Calculated properties

1. La on Hf's site in a stack of amorphous HfO2 between TiN(001) electrodes with 5.2 more O per nm², 2.9 Å from the electrode's outer plane at interface 1, at a site bonded to 1 N + 7 O, 8.6×10¹³ per cm²: DFT (PBEsol) (remark: one site in one model; includes a wider rearrangement of the stack; only its sign was checked against measurements) ΔSBH for electrons (positive = increase in effective work function) -0.15 eV
2. Al_Zr in an MIM capacitor (orthorhombic Hf<sub>0.5</sub>Zr<sub>0.5</sub>O<sub>2</sub> insulator, TiN(111) electrodes), 2.8 Å off the electrode's outermost plane at interface 1, site: 6 O, 6.3×10¹³ per cm²: HSE06 hybrid DFT (remark: one site in one model; the oxide holds a little charge at the Fermi level; run without spin; only its sign was checked against measurements) ΔSBH for electrons (positive = increase in effective work function) 0.11 eV
3. H interstitial in a metal–insulator–metal stack of amorphous HfO<sub>2</sub> with Pt(111) electrodes, 3.0 Å deep in the electrode from interface 1, areal density 9.9×10¹³ cm⁻²: r2SCAN meta-GGA (remark: one site in one model; only its sign was checked against measurements) ΔSBH for electrons (positive = increase in effective work function) 0.02 eV
4. Mo vacancy in a stack of amorphous Al2O3 between Mo(110) electrodes with 6.2 more O per nm², 14-fold Mo-coordinated site in the electrode, 4.4 Å from interface 1, 8.9×10¹³ cm⁻²: LAK (remark: one site in one model; only its sign was checked against measurements) ΔSBH for electrons (positive = increase in effective work function) 0.01 eV
5. F at N's lattice site in an m-ZrO<sub>2</sub>(010) stack between TiN(001) electrodes, excess O 5.5 nm⁻², at interface 1, in the electrode monolayer next to the oxide, with 5 Ti–defect bonds, 9.2×10¹³ cm⁻²: LAK (remark: one site in one model; only its sign was checked against measurements) ΔSBH for electrons (positive = increase in effective work function) -0.04 eV
6. chlorine on oxygen's site in a stack of monoclinic HfO<sub>2</sub>(001) sandwiched between TaN(001) electrodes, distance to the outermost electrode plane 2.2 Å, interface 1, neighbours: 2 Hf, 1 Ta, sheet density 7.5×10¹³ cm⁻²: LAK (remark: one site in one model; only its sign was checked against measurements) ΔSBH for electrons (positive = increase in effective work function) -0.28 eV
7. O vacancy in a Ti<sub>3</sub>AlC(001)/amorphous HfO<sub>2</sub>/Ti<sub>3</sub>AlC(001) stack, in a-HfO<sub>2</sub>, 3.8 Å from the outermost atomic plane of the electrode at interface 1, coordinated by 4 Hf, 7.2×10¹³ cm⁻²: HSE06 hybrid DFT (remark: one site in one model; includes a false magnetism of the electrode; only its sign was checked against measurements) ΔSBH for electrons (positive = increase in effective work function) 0.02 eV
8. Mo(110)/monoclinic HfO<sub>2</sub>(010)/Mo(110) heterostructure with 5.6 added O atoms per nm² and Mg replacing one Hf atom, in m-HfO<sub>2</sub>, 3.2 Å from the outermost atomic plane of the electrode at interface 1, coordinated by 7 O, 9.4×10¹³ cm⁻²: HSE06 hybrid DFT (remark: one site in one model; only its sign was checked against measurements) ΔSBH for electrons (positive = increase in effective work function) 0.48 eV
9. interstitial H in a stack of monoclinic HfO<sub>2</sub>(010) sandwiched between W(110) electrodes, 3.8 Å deep in the electrode from interface 1, areal density 9.4×10¹³ cm⁻²: r2SCAN meta-GGA (remark: one site in one model; only its sign was checked against measurements) ΔSBH for electrons (positive = increase in effective work function) -0.02 eV
10. Al in place of Si in the a-SiO<sub>2</sub> stack between TaN(001) electrodes, with an added 4.0 O/nm², 2.4 Å off the electrode's outermost plane at interface 1, site: 4 O, 8.0×10¹³ per cm²: HSE06 hybrid DFT (remark: one site in one model; the defect moves or rebonds away from this site; includes another atom's leaving its site; only its sign was checked against measurements) ΔSBH for electrons (positive = increase in effective work function) 0.39 eV
11. vacancy on an O site in an W(110)/a-SiO<sub>2</sub>/W(110) stack enriched by 1.8 O atoms per square nanometre, in a-SiO<sub>2</sub>, 3.9 Å from the outermost atomic plane of the electrode at interface 1, coordinated by 2 Si, 8.8×10¹³ cm⁻²: LAK (remark: one site in one model; only its sign was checked against measurements) ΔSBH for electrons (positive = increase in effective work function) -0.07 eV
12. La on Hf's site in a stack of amorphous HfO2 between Ru(0001) electrodes, 2.6 Å from the electrode's outer plane at interface 1, at a site bonded to 5 O + 3 Ru, 10.5×10¹³ per cm²: LAK (remark: one site in one model; includes a wider rearrangement of the stack; only its sign was checked against measurements) ΔSBH for electrons (positive = increase in effective work function) 0.38 eV
13. N_i in W(001)/o-Hf<sub>0.5</sub>Zr<sub>0.5</sub>O<sub>2</sub>/W(001), 1.5 Å from the outermost electrode layer at interface 1, areal density 7.5×10¹³ cm⁻²: LAK (remark: one site in one model; another form of the defect shifts it differently; only its sign was checked against measurements) ΔSBH for electrons (positive = increase in effective work function) -0.10 eV